Simulation summary

Q: What does AM05 give for NiPtZn6 (P4/nmm, tetragonal) (2:2 superlattice) (remark: doubtful: it includes the strain energy of another functional's geometry)?
A: The heat of formation is -0.3 eV per atom.

Q: What does SevenNet-l3i5 (machine-learned potential) give for TaNbPd (P4/mbm, tetragonal) (1:1 superlattice)?
A: The heat of formation is -0.1 eV per atom.